Simulation summary

| crystal | system | functional | mean Si-Si bond length between it and the surface before the kick [Å] | d(Si-F) within the group, prior to the kick [Å] | sum of Bader charges over the group's atoms prior to recoil [e] |
|---|---|---|---|---|---|
| clean Si(100)-p(2×2) buckled-dimer surface after addition of 5.1 F atoms per nm² | recoil ejection of SiF from the surface, SiF group with 3 Si–Si bonds to the solid and its Si at 1.51 Å below the outermost atom, launched as a whole along the outward normal, 1.18 nm² surface cell, T = 0 K | r2SCAN meta-GGA | 2.37 | 1.61 | -0.02 |